Experiment gives AgAuTe4 (P2/c) a density of 8.1 g/cm³. Calculations on AgAuTe4 (P2/c) with r²SCAN+rVV10 yield a D_calc of 7.96 g/cc, an energy relative to competing phases of -20 meV/atom, a crystal binding energy relative to isolated atoms of 2.91 eV per atom and a N(EF) of 0.04 per eV per atom.
With r²SCAN, we obtain for double perovskite IrMgLa2O6 a D_calc of 7.89 g/cc, an energy relative to competing phases of -21 meV/atom and a crystal binding energy relative to isolated atoms of 6.15 eV per atom.
With r²SCAN, we obtain for rhombohedral CdNaF3 (R3c) a D_calc of 4.50 g/cc, an energy relative to competing phases of 20 meV/atom and a crystal binding energy relative to isolated atoms of 3.61 eV per atom.
Calculations on hexagonal TaNiS2 (P63mc) (no spin) with r²SCAN yield a D_calc of 8.12 g/cc, a crystal binding energy relative to isolated atoms of 5.55 eV per atom and a N(EF) of 0.599 per eV per atom.